Simulation summary

At the r2SCAN+rVV10 level, an inhibitor layer of trimethoxy(propyl)silane (bound by Si(nPr)(OMe)3 + H* → SiC5H13O2* + CH4O) on hydroxylated monoclinic ZrO2(-111), with 4.5 bridging OH per nm² (1.33 nm² cell) (remark: this method missed its lab check on layers' densities and losses; sensitive to the site) shows a coverage at saturation, defined by site exhaustion or by further molecules gaining over 1.0 eV less than the first of 2.3 molecules per nm².
At the transition-state theory on rev-vdW-DF2//r2SCAN+rVV10 level, the reaction C4H12NSi* + H2O → C4H13NOSi + H* at a full inhibitor layer of bis(dimethylamino)dimethylsilane (bound by SiMe2(NMe2)2 → SiC4H12N* + C2H6N*; 1.1 per nm²) on TiN (100), bare (supercell area 1.78 nm², p_gas = 10 Pa) (remark: r2SCAN+rVV10 missed its lab check on layers' densities and losses; from a constrained structure, not a true saddle; its electronic state is in doubt; with estimated vibrations) shows a log10 of the reaction probability at 250 °C of -18.8.
According to LC-ωPBE-D3(BJ)/SMD//B3LYP-D4, the Hf–N bond-breaking reaction of Hf(OH)3-NH2 (a cluster representing an oxidized hafnium nitride surface) with F⁻ in water (plus 3 explicit H2O, etchant conc. 1 M, route beginning with attachment of the incoming group to the metal) (remark: this method missed its lab check; the change with temperature is unreliable; the metal has fewer neighbors than in many solids, so may react far more easily than its film; the metal may hold too few waters; ωB97M-V's barriers on metals are below measured ones) has a log₁₀(k_TST/s⁻¹) per bond (80 °C, [etchant] = 1 M) of 5.6.
At the DLPNO-CCSD(T)/CBS//B3LYP-D4 plus ωB97M-V/SMD solvation level, the breaking of the B-O bond in a cluster model of B2O3, B(OH)2-OB(OH)2, on reaction with HF2⁻ in the aqueous phase (3 additional explicit water molecules, 1 M etchant, associative mechanism) (remark: this method missed its lab check) shows a relative Gibbs energy of the pre-reactive complex (25 °C, separated reactants as zero) of 9.7 kJ/mol, a Gibbs free energy of the first transition state (B-F bond formation and H transfer) relative to the separated reactants at 25 °C of 57.5 kJ/mol, a free energy ΔG of the reaction intermediate referenced to infinitely separated reactants (adduct, 25 °C) of 14.9 kJ/mol, a ΔG(TS2, B–O cleavage + H transfer) vs. separated reactants at 25 °C of 42.1 kJ/mol and a ΔG of the product complex vs. separated reactants (25 °C) of -11.8 kJ/mol.
According to r2SCAN+rVV10, Ni(111) slab, initially bare, with H surface coverage of 28.9 atoms per square nanometre (A = 0.62 nm² per surface cell) has a nbb,broken per simulation cell of 0.0.
According to r2SCAN+rVV10, one CO2 molecule in OSG (SiCOH) with one methyl group per Si atom (modeled as Si22C22O33H66) (site of lowest insertion energy in one supercell, nearest atom of the unperturbed glass 2.37 Å from its center, tightest contact O–H 2.54 Å, thermal motion neglected) (remark: the glass is a bond-switching model) has a harmonic wavenumber ν̃ of the highest-frequency guest mode in a rigid glass matrix of 2410 cm-1, a 2nd highest harmonic vibrational wavenumber of the guest in the rigid glass of 1360 cm-1, a 3rd highest harmonic frequency of the guest (host atoms fixed) of 640 cm-1, a 4th highest harmonic eigenfrequency of the guest with the glass immobilised of 630 cm-1, a 5th highest harmonic eigenfrequency of the guest with the glass immobilised of 110 cm-1 and a 6th highest harmonic eigenfrequency of the guest with the glass immobilised of 90 cm-1.
At the binary-encounter-Bethe (BEB) theory on Hartree-Fock orbitals with an ωB97M-V threshold level, gaseous SbOBr (name: bromooxoantimony) (remark: not checked against measurements) shows a Maxwellian electron-impact ionization rate coefficient at Te = 2 eV of 2.5e-16 m³/s, a Maxwellian electron-impact ionization rate coefficient at Te = 3 eV of 2.1e-15 m³/s, a Maxwellian electron-impact ionization rate coefficient at Te = 5 eV of 1.4e-14 m³/s and a Maxwellian electron-impact ionization rate coefficient at Te = 10 eV of 6.9e-14 m³/s.
At the DFT-r2SCAN level, an O atom (bonded to 3 Ga; 3.22 Å from the defect) at an O vacancy holding one H (charge -1; as H on metal; the missing O was bonded to 1 In and 3 Ga; nearest metals Ga at 1.5 Å, Ga at 2.1 Å, Ga at 2.1 Å, In at 2.3 Å and In at 3.5 Å) in amorphous In-Ga oxide (In:Ga = 1:5) (remark: not checked against measurements; a learned potential made the glass; metals trap two of the electrons, and in HSE06 such forms are almost never as stable as charge +1; without the cell's charged background, about 0.2 eV higher per unit of positive charge; with the core hole its sign may differ) shows an O 1s XPS binding energy shift (initial-state approximation) referenced to the mean of all O sites in the defect-free film of 0.00 eV and a defect-induced initial-state shift in the O 1s binding energy of the same atom of -0.34 eV.
According to DFT-r2SCAN, an O atom (bonded to 3 Zn; to 4 Zn without the defect; 2.85 Å from the defect) at interstitial H (charge +1; as a hydroxyl; nearest metals Zn at 2.4 Å, Zn at 2.5 Å, Zn at 2.6 Å, Ga at 2.6 Å and In at 2.6 Å) in non-crystalline InGaZnO4 formed by cooling at 270 kelvin per picosecond (remark: such values missed their lab check; a learned potential made the glass) has a ¹⁷O quadrupolar coupling constant C_Q of 5.54 MHz and a quadrupolar asymmetry of 0.72.
According to r2SCAN+rVV10, free-standing monolayer 1T-PtS2 with two S vacancies, one in each face and as close as they can be (sheet supercell, N_atoms = 46) has a vacuum-referenced HOMO energy of -6.14 eV and a lowest unoccupied molecular orbital (LUMO) energy with respect to vacuum of -5.29 eV.
According to r2SCAN+rVV10, the 180° ferroelectric domain wall parallel to (010) in the polar orthorhombic (Pca2_1) phase of HfO2 (wall model: tetragonal pattern reversed, polar layers in register (local Pbca symmetry), ε_biaxial = -2% across the polar axis) (remark: not checked against measurements) has a calculated bandgap energy (of a single domain, on the supercell's k-mesh) of 4.97 eV, a calculated bandgap energy (with the walls, on the supercell's k-mesh) of 4.90 eV, a ΔEv (relative to single domain) of -0.02 eV and a CBM relative to the single-domain CBM of -0.09 eV.
According to r2SCAN+rVV10, a (001)-oriented ferroelectric BaTiO3 film (P4mm) sandwiched between short-circuited ruthenium-terminated RuAl(001) electrodes (thickness 17 cation planes, terminated by BaO, RuAl in the CsCl structure strained to match the ferroelectric, abrupt junctions, single-domain state) (remark: not checked against measurements) has a lowest eigenvalue of the in-plane strain tensor of the electrode matched to the film (tension positive) of -5.9 % and an algebraically larger principal strain of the electrode made commensurate with the film (compression negative) of -5.9 %.
At the DFT-HSE06 level, a Mo_B center in zinc-blende BAs (defect charge +1, spin magnetic moment 2 μB) (remark: from a small supercell, whose images affect the defect strongly) shows a separation between the molybdenum atom and each of its 4 nearest arsenic atoms of 2.36 angstrom and a Mo–As bond-stretching stiffness for each of the 4 As atoms closest to Mo of 15.7 eV/Å².
At the DFT-HSE06 level, a V_Ga center in zinc-blende GaP [F-43m] (charge 0, spin 3/2, about Td symmetry, nucleus: Ga with 4 P at 2.36 to 2.38 Å, 2.36 Å from the atom with the most spin, mean of 12 alike) (remark: the isotropic part lacks core polarization) shows a gallium-69 hyperfine parameter along the principal axis of weakest coupling of -7.38 MHz, a ⁶⁹Ga A-tensor eigenvalue of intermediate magnitude of -12.0 MHz and a principal value of A(⁶⁹Ga) with the greatest magnitude of -12.8 MHz.
At the PBE0-D3(BJ)//ωB97X-D3(BJ) level, the gas-phase dissociative electron attachment e⁻ + MoCl(NMe2) → MoCl + NMe2⁻ (remark: not checked against measurements) shows a 0 K thermochemical threshold energy of 2.52 eV.
At the DFT-HSE06 level, Al on B's site in free-standing monolayer h-BN (remark: depends on the cell's size; not checked against measurements) shows a formation energy when neutral (from fcc Al and α-B) of 2.73 eV.